| Formula | Space group | Case | Functional | Remark | ¹⁷O isotropic hyperfine coupling constant [MHz] | A_dip(¹⁷O) (A∥ = A_iso + 2A_dip) [MHz] | e²qQ/h for ¹⁷O [MHz] | Local spin population from Voronoi analysis [electrons] |
|---|---|---|---|---|---|---|---|---|
| monoclinic hafnium oxide | P2₁/c, #14 | pair made of interstitial Li and a Si substitutional on Hf (Liᵢ–Si_Hf), charge 0, spin 1/2, about C1 symmetry, nucleus: O with 1 Li at 1.90 Å and 3 Hf at 2.12 to 2.21 Å, 2.73 Å from the atom with the most spin | DD-PBE0 on HSE06 geometries | this charge is never the stable one | -20.1 | -4.54 | 1.03 | 0.034 |